## a-SiO2 with a surface OH coverage of 4.1 per nm², inhibitor layer of acetylacetone (enol) (bound by Hacac → C5H7O2* + H*, opening a bond of the surface), simulation cell cross-section 1.45 nm²
HSE06-D3(BJ)//r2SCAN+rVV10 results
remark: r2SCAN+rVV10 missed its lab check on layers' densities and losses; one more molecule would fit; one patch of a glass that a learned potential made; the slab has a lower form; this layer may not form
coverage-dependent reaction energy per added molecule (0 to 0.7 molecules per nm²): -1.16 eV
coverage-dependent reaction energy per added molecule (0.7 to 1.4 molecules per nm²): -0.43 eV

## transition state for gas-phase addition of HCHO to WO2Cl2 to form W(HCOO)(OH)Cl2, S = 0 pathway, step 2 of 2
ωB97X-D3(BJ) results
distance between the H and C atoms whose bond is broken in the reaction: 1.55 Å
Mayer bond order (MBO) of the H–C bond cleaved during the reaction: 0.44
d(H–O) for the bond formed by the reaction: 1.24 Å
Mayer bond index of the H-O bond that the reaction creates: 0.49
d(C–O) for the bond formed by the reaction: 1.34 Å
Mayer bond index of the C-O bond that the reaction creates: 1.04